Relaxed structures from a DFT study of In on Ga's site at the Ga core of the perfect 60° dislocation in GaP (F-43m)

They can include metastable forms and reference structures, such as a clean host or a free molecule. Learned potentials proposed many of the starting structures, and made any amorphous part.

The defect in the dipole's cell (Ga287InP288, charge -1, net moment 1 μB), relaxed in r2SCAN:
576
Lattice="18.2202 -18.9769 -0.8794 21.7806 18.9769 0.4988 0 0 15.4207" pbc="T T T"
P 23.852 -0.402 -0.216
P 22.106 -3.562 0.004
Ga 17.613 -2.767 -0.014
Ga 24.317 -2.746 0.01
P 20.061 -6.722 0.145
Ga 22.278 -5.93 0.125
P 15.464 -3.607 0.068
P 19.86 -16.207 0.191
Ga 15.494 -15.421 0.239
Ga 22.146 -15.41 0.191
P 22.3 -13.037 0.217
Ga 17.861 -12.251 0.243
Ga 24.572 -12.275 0.235
P 17.901 -9.889 0.245
P 24.62 -9.878 0.212
Ga 20.117 -9.088 0.203
P 26.876 -6.644 0.186
Ga 15.631 -5.954 0.202
Ga 29.128 -5.74 0.244
P 29.157 -3.283 0.152
P 15.646 -13.06 0.301
Ga 26.875 -9.067 0.25
P 10.661 -0.658 0.266
Ga 13.521 -9.122 0.359
P 13.466 -6.793 0.361
Ga 11.184 -2.927 0.385
P 11.325 -9.897 0.483
Ga 31.628 -2.612 0.477
Ga 9.105 -6.131 0.589
P 38.917 -0.421 0.635
P 32.194 -0.276 0.614
Ga 34.526 0.426 0.629
P 6.882 -6.782 0.696
P 9.096 -3.843 0.707
Ga 4.986 -2.747 0.843
P 35.051 2.758 0.796
Ga 33.113 6.766 0.922
P 5.527 -0.428 1.035
Ga 7.873 0.299 1.043
Ga 1.189 0.424 1.01
Ga 30.897 3.813 0.965
P 30.889 6.111 1.027
P 8.491 2.633 1.107
Ga 28.665 9.882 1.13
P 28.737 3.028 1.162
Ga 10.911 3.32 1.231
P 10.88 5.776 1.212
Ga 26.491 6.821 1.223
P 13.132 9.086 1.231
P 26.456 9.143 1.233
P 24.334 5.951 1.322
Ga 13.125 6.661 1.282
P 19.875 9.077 1.334
Ga 15.393 9.866 1.308
Ga 22.092 9.883 1.313
P 22.148 12.245 1.337
P 15.46 12.251 1.314
Ga 24.363 13.067 1.303
P 15.622 2.728 1.414
Ga 17.838 3.541 1.445
Ga 24.462 3.599 1.384
P 17.695 5.912 1.363
Ga 19.913 6.71 1.364
Ga 17.729 13.032 1.351
P 17.943 15.4 1.416
P 24.539 15.424 1.376
Ga 20.222 16.213 1.422
P 13.861 -0.511 1.498
P 22.311 2.753 1.467
Ga 16.01 0.37 1.597
P 20.524 -0.421 1.684
P 27.157 -0.334 1.703
Ga 22.695 0.406 1.669
P 18.75 -3.572 1.936
Ga 20.936 -2.768 1.902
Ga 29.065 0.88 1.948
P 25.569 -3.506 1.972
Ga 14.343 -2.811 1.977
Ga 27.829 -2.645 2.017
Ga 18.783 -15.406 2.123
Ga 21.191 -12.244 2.145
P 21.24 -9.873 2.132
Ga 23.481 -9.086 2.129
P 16.74 -6.743 2.13
P 23.444 -6.705 2.067
Ga 18.93 -5.932 2.064
Ga 25.681 -5.888 2.09
P 16.536 -16.231 2.154
P 18.95 -13.041 2.164
Ga 14.591 -12.244 2.243
P 27.997 -9.912 2.196
Ga 16.804 -9.095 2.178
P 30.265 -6.608 2.202
P 14.609 -9.903 2.272
Ga 12.368 -6.032 2.305
Ga 32.557 -5.879 2.342
P 12.253 -3.713 2.291
Ga 10.224 -9.161 2.433
P 32.72 -3.49 2.399
P 10.199 -6.855 2.49
Ga 35.069 -2.747 2.455
P 35.565 -0.409 2.548
Ga 5.844 -5.967 2.647
Ga 37.858 0.403 2.555
Ga 31.359 0.686 2.636
P 5.935 -3.629 2.745
Ga 8.146 -2.97 2.675
Ga 34.091 3.638 2.748
P 34.169 5.969 2.83
P 2.222 -0.397 2.93
P 31.89 2.961 2.863
P 8.765 -0.704 2.996
Ga 4.51 0.414 2.961
P 5.016 2.754 2.995
Ga 7.367 3.478 3.029
P 7.467 5.876 3.049
Ga 29.799 6.835 2.981
P 29.77 9.144 3.035
Ga 27.653 3.77 3.113
P 27.601 6.081 3.133
Ga 9.751 6.632 3.118
Ga 12.008 9.933 3.137
P 12.171 2.612 3.197
P 14.302 5.887 3.233
P 16.523 9.07 3.242
P 23.185 9.09 3.235
Ga 25.378 9.911 3.177
P 25.413 12.253 3.215
Ga 12.617 0.24 3.316
P 25.573 2.805 3.319
Ga 14.407 3.496 3.301
P 21.038 5.92 3.298
Ga 16.543 6.69 3.278
Ga 23.231 6.735 3.254
Ga 18.762 9.864 3.261
P 18.83 12.234 3.275
Ga 21.07 13.04 3.274
P 21.276 15.403 3.337
Ga 23.519 16.242 3.318
P 19.002 2.747 3.398
Ga 21.191 3.558 3.381
P 17.192 -0.425 3.57
P 23.852 -0.411 3.638
Ga 19.368 0.393 3.573
Ga 25.989 0.479 3.593
Ga 17.611 -2.767 3.841
P 15.464 -3.607 3.923
P 22.117 -3.562 3.856
Ga 24.336 -2.754 3.86
P 19.856 -16.207 4.042
Ga 22.144 -15.41 4.043
P 20.063 -6.721 3.999
P 26.879 -6.644 4.041
Ga 22.281 -5.93 3.979
P 29.167 -3.288 4.02
Ga 15.499 -15.42 4.097
P 22.299 -13.037 4.071
Ga 17.862 -12.25 4.099
Ga 24.572 -12.275 4.089
P 17.903 -9.888 4.1
P 24.621 -9.877 4.067
Ga 20.118 -9.087 4.058
Ga 26.876 -9.067 4.105
Ga 15.63 -5.954 4.057
Ga 29.134 -5.748 4.102
P 10.661 -0.659 4.122
P 15.647 -13.059 4.157
Ga 13.52 -9.123 4.215
P 13.465 -6.794 4.216
Ga 11.183 -2.929 4.24
P 11.324 -9.9 4.339
Ga 31.633 -2.628 4.308
Ga 9.104 -6.133 4.444
P 38.902 -0.418 4.472
P 32.264 -0.309 4.523
Ga 34.57 0.421 4.499
P 6.881 -6.785 4.551
P 9.095 -3.844 4.563
Ga 4.99 -2.746 4.697
P 35.058 2.759 4.658
Ga 30.899 3.801 4.83
Ga 33.113 6.763 4.78
P 5.531 -0.428 4.89
Ga 7.875 0.3 4.899
Ga 1.181 0.424 4.856
P 30.889 6.101 4.885
P 8.492 2.634 4.962
P 28.739 3.009 5.026
Ga 28.664 9.878 4.985
Ga 10.912 3.321 5.086
P 10.881 5.778 5.066
Ga 13.126 6.661 5.137
Ga 26.503 6.793 5.087
P 13.132 9.087 5.085
P 26.461 9.123 5.089
Ga 24.476 3.593 5.248
P 17.695 5.907 5.217
P 24.337 5.945 5.179
Ga 19.912 6.708 5.218
P 19.876 9.075 5.188
Ga 15.39 9.875 5.155
Ga 22.091 9.882 5.168
P 22.151 12.244 5.191
P 15.454 12.267 5.153
Ga 17.726 13.035 5.2
Ga 24.364 13.07 5.155
P 24.544 15.425 5.229
P 15.62 2.727 5.268
P 22.32 2.751 5.323
Ga 17.837 3.538 5.3
P 17.929 15.404 5.254
Ga 20.214 16.215 5.267
P 13.86 -0.512 5.352
Ga 16.008 0.369 5.449
P 20.53 -0.42 5.538
Ga 22.705 0.404 5.532
P 27.165 -0.338 5.572
P 18.751 -3.572 5.788
P 25.57 -3.509 5.83
Ga 14.342 -2.811 5.832
Ga 20.938 -2.768 5.752
Ga 29.087 0.857 5.822
P 23.444 -6.705 5.921
Ga 18.93 -5.932 5.918
Ga 25.682 -5.891 5.945
Ga 27.831 -2.65 5.881
P 16.544 -16.23 6.011
Ga 18.788 -15.405 5.978
P 18.952 -13.04 6.019
Ga 21.192 -12.244 6
P 21.241 -9.872 5.987
Ga 16.804 -9.095 6.032
Ga 23.481 -9.087 5.984
P 16.74 -6.742 5.985
Ga 14.592 -12.243 6.1
P 14.61 -9.903 6.128
P 27.996 -9.913 6.052
P 30.265 -6.613 6.061
P 12.253 -3.714 6.146
Ga 12.367 -6.034 6.16
Ga 32.559 -5.889 6.194
P 32.728 -3.504 6.223
Ga 10.222 -9.163 6.289
P 10.198 -6.857 6.345
Ga 35.077 -2.753 6.306
P 35.6 -0.419 6.409
Ga 37.88 0.402 6.412
Ga 5.843 -5.966 6.501
Ga 8.145 -2.97 6.53
Ga 31.379 0.683 6.503
P 5.934 -3.628 6.601
Ga 34.091 3.639 6.609
P 31.891 2.961 6.73
P 34.17 5.969 6.688
P 2.219 -0.396 6.777
Ga 4.508 0.414 6.812
P 5.015 2.754 6.848
Ga 29.796 6.831 6.838
P 8.765 -0.703 6.852
Ga 7.366 3.477 6.883
P 7.466 5.875 6.903
P 29.768 9.141 6.889
Ga 27.681 3.719 7.024
P 27.611 6.045 6.999
Ga 9.751 6.631 6.973
Ga 12.008 9.93 6.993
Ga 25.375 9.918 7.021
P 12.171 2.612 7.052
P 14.302 5.887 7.087
Ga 16.544 6.69 7.129
Ga 23.229 6.732 7.108
P 16.523 9.07 7.087
P 23.184 9.089 7.088
Ga 18.761 9.864 7.113
P 18.829 12.235 7.124
P 25.411 12.258 7.066
Ga 21.07 13.041 7.125
Ga 12.618 0.241 7.171
P 25.578 2.796 7.183
Ga 14.407 3.495 7.155
Ga 21.19 3.558 7.233
P 21.036 5.92 7.151
P 21.276 15.404 7.181
Ga 23.519 16.242 7.168
P 19.001 2.747 7.251
P 17.188 -0.427 7.422
Ga 19.362 0.392 7.423
P 23.864 -0.409 7.499
Ga 26.013 0.473 7.479
P 22.108 -3.564 7.707
Ga 17.612 -2.768 7.694
Ga 24.321 -2.755 7.71
Ga 22.277 -5.932 7.832
P 15.464 -3.607 7.777
P 19.861 -16.207 7.897
Ga 22.146 -15.41 7.898
P 22.3 -13.037 7.926
Ga 24.572 -12.276 7.944
P 24.62 -9.879 7.922
Ga 20.117 -9.088 7.912
P 20.061 -6.722 7.853
P 26.876 -6.647 7.897
Ga 15.63 -5.955 7.912
P 29.162 -3.291 7.88
Ga 15.505 -15.42 7.954
P 15.65 -13.059 8.012
Ga 17.864 -12.25 7.954
P 17.903 -9.888 7.955
Ga 26.875 -9.07 7.961
Ga 29.131 -5.748 7.958
P 10.661 -0.658 7.976
Ga 13.519 -9.124 8.07
P 13.465 -6.795 8.071
Ga 11.184 -2.928 8.096
Ga 31.645 -2.643 8.135
P 11.323 -9.902 8.194
Ga 9.104 -6.131 8.299
P 38.923 -0.421 8.326
P 6.881 -6.781 8.405
P 9.096 -3.843 8.418
P 32.298 -0.329 8.366
Ga 34.598 0.417 8.352
P 35.065 2.758 8.513
Ga 4.985 -2.746 8.553
Ga 33.108 6.76 8.638
P 5.524 -0.427 8.744
Ga 1.192 0.424 8.711
Ga 30.873 3.798 8.692
P 30.882 6.1 8.741
Ga 7.871 0.3 8.753
P 8.49 2.633 8.817
Ga 28.663 9.882 8.837
P 28.752 2.93 8.947
Ga 10.911 3.32 8.941
P 10.88 5.776 8.921
Ga 26.49 6.819 8.92
P 13.132 9.083 8.94
P 26.454 9.142 8.931
P 24.335 5.944 9.029
Ga 13.125 6.659 8.992
P 19.874 9.078 9.043
Ga 15.393 9.862 9.004
Ga 22.09 9.884 9.021
P 15.462 12.246 8.997
P 22.147 12.247 9.046
Ga 24.362 13.069 9.009
P 15.621 2.728 9.123
Ga 24.471 3.588 9.106
P 17.694 5.912 9.073
Ga 19.912 6.71 9.073
Ga 17.729 13.03 9.053
P 17.947 15.398 9.099
P 24.537 15.426 9.085
Ga 20.225 16.213 9.117
P 13.861 -0.511 9.208
P 22.313 2.752 9.174
Ga 17.837 3.541 9.154
Ga 16.011 0.37 9.305
P 20.515 -0.423 9.386
Ga 22.683 0.403 9.375
P 27.183 -0.33 9.451
P 18.749 -3.573 9.643
Ga 20.935 -2.77 9.607
P 25.537 -3.518 9.676
Ga 14.344 -2.81 9.687
Ga 27.774 -2.646 9.71
Ga 18.792 -15.406 9.833
P 21.238 -9.875 9.842
Ga 23.477 -9.091 9.839
P 16.74 -6.741 9.84
P 23.436 -6.712 9.776
Ga 18.929 -5.932 9.773
Ga 25.67 -5.898 9.798
P 16.55 -16.23 9.866
P 18.953 -13.041 9.874
Ga 21.192 -12.246 9.855
P 27.995 -9.916 9.907
Ga 16.805 -9.093 9.887
P 30.265 -6.614 9.916
Ga 14.596 -12.239 9.954
P 14.611 -9.899 9.982
Ga 12.369 -6.031 10.015
Ga 32.57 -5.911 10.034
P 12.255 -3.712 10.001
P 32.782 -3.548 10.003
Ga 29.085 0.825 10.024
Ga 10.223 -9.158 10.143
Ga 35.1 -2.756 10.148
P 10.2 -6.852 10.2
P 35.632 -0.423 10.259
Ga 37.898 0.4 10.262
Ga 31.472 0.693 10.339
Ga 5.843 -5.966 10.357
Ga 8.144 -2.97 10.385
P 5.933 -3.628 10.456
Ga 34.101 3.645 10.465
P 34.176 5.975 10.543
P 2.216 -0.396 10.639
P 31.9 2.986 10.578
P 8.764 -0.703 10.706
Ga 4.505 0.413 10.671
P 5.014 2.753 10.704
Ga 7.365 3.476 10.739
Ga 29.788 6.842 10.688
P 29.769 9.152 10.743
Ga 27.646 3.808 10.819
P 7.465 5.874 10.759
P 27.584 6.112 10.838
Ga 9.75 6.629 10.829
Ga 12.007 9.929 10.848
P 12.171 2.613 10.907
P 14.302 5.888 10.943
P 16.519 9.076 10.949
P 23.183 9.092 10.942
Ga 25.376 9.916 10.878
P 25.411 12.257 10.921
Ga 12.619 0.241 11.026
P 25.579 2.791 11.029
Ga 14.408 3.496 11.011
P 21.037 5.921 11.006
Ga 16.543 6.695 10.987
Ga 23.23 6.735 10.959
Ga 18.76 9.867 10.97
P 18.826 12.238 10.984
Ga 21.067 13.043 10.983
P 21.268 15.407 11.044
Ga 23.514 16.242 11.027
P 19 2.748 11.106
Ga 21.189 3.558 11.087
P 17.19 -0.426 11.279
P 23.806 -0.416 11.345
Ga 19.365 0.394 11.281
Ga 25.949 0.437 11.305
P 15.465 -3.606 11.633
P 22.103 -3.569 11.565
Ga 17.613 -2.767 11.551
Ga 24.313 -2.753 11.568
P 20.059 -6.724 11.709
Ga 22.275 -5.934 11.689
P 29.021 -3.331 11.713
P 19.858 -16.208 11.755
Ga 15.517 -15.408 11.81
Ga 22.144 -15.412 11.755
P 22.297 -13.04 11.783
Ga 24.569 -12.28 11.8
Ga 17.867 -12.247 11.81
P 17.903 -9.887 11.81
P 24.614 -9.885 11.778
Ga 20.117 -9.089 11.768
Ga 26.866 -9.08 11.816
P 26.857 -6.664 11.752
Ga 15.632 -5.953 11.768
Ga 29.103 -5.775 11.811
P 10.661 -0.658 11.831
P 15.655 -13.052 11.868
Ga 13.522 -9.119 11.925
P 13.467 -6.791 11.926
P 11.327 -9.893 12.048
Ga 11.184 -2.927 11.95
In 31.559 -2.618 12.013
Ga 9.105 -6.131 12.154
P 38.909 -0.418 12.195
P 32.408 -0.212 12.244
Ga 34.666 0.44 12.207
P 6.882 -6.781 12.261
P 9.096 -3.842 12.273
Ga 4.985 -2.747 12.408
P 35.086 2.775 12.369
Ga 30.878 3.828 12.539
Ga 33.113 6.771 12.49
P 5.525 -0.428 12.601
Ga 7.872 0.3 12.609
Ga 1.184 0.422 12.574
P 30.887 6.124 12.591
P 8.491 2.633 12.672
P 28.704 3.087 12.738
Ga 28.663 9.883 12.694
Ga 10.911 3.32 12.797
P 10.88 5.777 12.777
Ga 13.126 6.662 12.848
Ga 26.488 6.822 12.789
P 13.132 9.087 12.797
P 26.454 9.145 12.796
Ga 29.12 0.814 12.935
Ga 24.469 3.593 12.939
P 17.695 5.912 12.928
P 24.333 5.948 12.885
Ga 19.913 6.711 12.928
P 19.874 9.078 12.899
Ga 15.39 9.877 12.868
Ga 22.091 9.884 12.877
P 22.147 12.247 12.902
P 15.452 12.268 12.869
Ga 17.724 13.036 12.914
Ga 24.362 13.069 12.865
P 24.538 15.425 12.94
P 15.621 2.728 12.979
P 22.313 2.753 13.031
Ga 17.837 3.541 13.01
P 17.925 15.404 12.971
Ga 20.211 16.216 12.981
P 13.861 -0.511 13.063
Ga 16.01 0.37 13.161
Ga 22.684 0.404 13.243
P 20.515 -0.422 13.251
P 27.142 -0.315 13.265
P 18.749 -3.573 13.501
P 25.534 -3.512 13.546
Ga 14.344 -2.81 13.542
Ga 20.935 -2.769 13.466
P 23.437 -6.71 13.633
Ga 18.929 -5.933 13.63
Ga 27.764 -2.619 13.589
P 16.549 -16.23 13.725
Ga 18.791 -15.406 13.692
P 18.952 -13.041 13.73
Ga 21.192 -12.246 13.711
P 21.238 -9.875 13.698
Ga 16.803 -9.096 13.743
Ga 23.478 -9.09 13.696
P 16.74 -6.743 13.696
Ga 25.672 -5.892 13.659
Ga 14.589 -12.245 13.808
P 14.609 -9.903 13.838
P 27.996 -9.914 13.763
P 30.264 -6.608 13.771
Ga 12.369 -6.031 13.87
Ga 32.568 -5.899 13.928
P 12.254 -3.712 13.857
Ga 10.223 -9.158 13.999
Ga 35.092 -2.751 14.04
P 10.2 -6.853 14.055
P 32.775 -3.531 14.051
P 35.613 -0.416 14.147
Ga 37.885 0.401 14.141
Ga 31.261 0.697 14.1
Ga 5.843 -5.966 14.213
Ga 8.145 -2.969 14.24
P 5.933 -3.628 14.311
Ga 34.072 3.631 14.31
P 31.868 2.956 14.425
P 34.167 5.964 14.393
P 2.217 -0.397 14.496
Ga 4.506 0.413 14.527
Ga 29.791 6.84 14.546
P 8.765 -0.703 14.561
P 5.014 2.753 14.561
Ga 7.365 3.476 14.595
P 7.466 5.874 14.615
P 29.769 9.15 14.6
Ga 27.64 3.78 14.685
P 27.592 6.094 14.705
Ga 9.75 6.63 14.684
Ga 12.008 9.932 14.703
Ga 25.375 9.92 14.738
P 12.172 2.613 14.763
P 14.303 5.888 14.799
Ga 16.543 6.694 14.842
Ga 23.229 6.735 14.815
P 16.52 9.076 14.805
P 23.184 9.091 14.799
Ga 18.761 9.867 14.826
P 18.827 12.238 14.839
P 25.411 12.259 14.779
Ga 21.068 13.042 14.839
Ga 12.619 0.242 14.882
P 25.563 2.813 14.886
Ga 14.408 3.496 14.867
Ga 21.189 3.56 14.942
P 21.036 5.922 14.862
P 21.268 15.406 14.899
Ga 23.514 16.241 14.883
P 19 2.748 14.962
P 17.188 -0.426 15.137
Ga 19.362 0.393 15.14
Ga 25.997 0.489 15.14
